{"compound": "IrMn3Ge", "space_group": "P213, no. 198", "system": "Y at infinite dilution", "method": "r²SCAN", "remark": "it replaces Mn; with a chemical potential of -0.2 eV for the replaced atom", "E_sol relative to the pure solute element [eV]": -0.27}
{"compound": "cubic BaSnO3", "space_group": "Pm-3m", "system": "interstitial O", "method": "r2SCAN with HSE06 band edges", "spectral width of the emission at T = 300 K (e⁻ capture, initial q = +1) [eV]": 0.68}
{"compound": "ZnCu2Sr2O2S2(103) surface", "space_group": "I4/mmm, no. 139", "system": "outermost layer Sr, subsurface Cu, from the bulk band edges", "method": "HSE06", "ionization energy [eV]": 3.59}
{"compound": "C22H34Cu2I2O4S4", "space_group": "C2/m", "system": "H vacancy, site 8j at 0.19 0.2 0.02, in equilibrium with the phases into which the crystal would decompose", "method": "r2SCAN+rVV10 with HSE06 band edges", "formation energy with the Fermi level at midgap [eV]": 1.54}
{"compound": "niobium diselenide", "space_group": "P63/mmc, no. 194", "method": "r2SCAN+rVV10", "exfoliation energy per unit area [meV/Å^2]": 21.8, "E_exfol/atom [meV per atom]": 76, "exfoliation energy from a more stable stacking [meV/Å^2]": 22.4, "monolayer IP [eV]": 5.61}
{"compound": "aluminum nitride", "system": "vacancy-assisted diffusion of substitutional C on N sites, doubly positive", "method": "RPA+ on HSE06's orbitals", "remark": "r2SCAN's value in the smaller cell, where this and the later corrections are taken, differs from the larger cell's by 0.22 eV; this method missed its lab check", "migration barrier in the (0 0 1) plane [eV]": 3.42}
{"compound": "LuCr4Al8", "space_group": "I4/mmm", "system": "(101) surface, ending in LuCr2Al2 over Al", "method": "r²SCAN", "workfunction [eV]": 3.98}
{"compound": "Yb2MnS4", "space_group": "Fd-3m", "system": "(110) surface, ending in YbS1.5 (out of YbS2) over YbMnS2 and, on the other side, ending in 0.5 S (out of YbS2) over YbMnS2", "method": "r²SCAN", "average surface energy of the two slab faces [J m⁻²]": 0.81, "average isotropic surface stress (positive = tensile) [N/m]": 0.4}
{"compound": "double perovskite ScBa2SbO6", "system": "Sb vacancy defect, in the growth that favours it most", "method": "r2SCAN with HSE06 band edges", "remark": "further charges may be stable", "formation energy in the +2 charge state with the Fermi level at the valence band maximum [eV]": 3.60, "formation energy in the +1 charge state with the Fermi level at the valence band maximum [eV]": 5.20, "formation energy in the 0 charge state with the Fermi level at the valence band maximum [eV]": 6.43, "formation energy in the -1 charge state with the Fermi level at the valence band maximum [eV]": 8.02, "formation energy in the -2 charge state with the Fermi level at the valence band maximum [eV]": 10.25, "formation energy in the -5 charge state with the Fermi level at the valence band maximum [eV]": 16.41}
{"compound": "RuTaAs", "space_group": "F-43m, no. 216", "system": "C substitutional on As", "method": "r2SCAN with HSE06 band edges", "remark": "further charges may be stable", "spectral width of the emission at T = 300 K (e⁻ capture, initial q = 0) [eV]": 0.30}
{"compound": "Cu2HgSiSe2S2", "space_group": "Pmn21, no. 31", "system": "chemically disordered alloy", "method": "HSE06", "calculated energy band gap [eV]": 1.31}
{"compound": "BaAl4S7", "space_group": "Pmn21", "system": "(100) surface, ending in half a plane of BaS over AlS2, from the bulk band edges", "method": "r²SCAN", "conduction band minimum below the vacuum level [eV]": 2.16}